Computed values

Mo(110) (clean surface), reaction SiMe3(NMe2) → C5H14NSi* + H* (by C-H scission; SiMe3(NMe2) = (dimethylamino)trimethylsilane), in-plane cell area 1.12 nm² by r2SCAN+rVV10 (remark: not checked against measurements) -> energy of the adsorbed products relative to the separated reactants, with surface annealing -2.35 eV
methylated amorphous SiO₂ with 2.8 Si-CH₃/nm² and 1.4 OH/nm² (model of SiOCH), reaction O-H* + Hf(OiPr)4 → O-Hf(OiPr)3* + iPrOH (Hf(OiPr)4 = tetraisopropoxohafnium), in-plane cell area 1.45 nm² by optB88-vdW//r2SCAN+rVV10 (remark: not checked against measurements; one patch of a glass that a learned potential made; the slab may have a lower form) -> reaction energy from the separated reactants to the adsorbed products -2.07 eV, ΔE_rxn (separated reactants → separated products) -0.98 eV, desorption energy of the gaseous by-product 1.09 eV
the reaction CH3C(CH2)C(CH3)CH2O* + O* → CH3C(CH2)C(CH3)CHO* + OH* on Ru(10-15) by rev-vdW-DF2 (remark: not checked against measurements) -> Δ_rE for separately adsorbed species -0.37 eV
amorphous TiO₂ with 4.1×10¹⁴ OH/cm², reaction [C5H7O2]* + MoCl5 → Cl* + [C5H7O2]MoCl4* at a full inhibitor layer of acetylacetone (enol) (bound by Hacac + OH* → C5H7O2* + H2O; 2.0 per nm²), in-plane cell area 1.46 nm² by optB88-vdW//r2SCAN+rVV10 (remark: not checked against measurements; in the adsorbed product the ligand only bridges to the surface; one patch of a glass that a learned potential made) -> reaction energy from the separated reactants to the adsorbed products -1.17 eV
COOH* → CO₂* + H* on Rh(211) by RPBE//rev-vdW-DF2 (remark: not checked against measurements) -> Δ_rE for separately adsorbed species 0.27 eV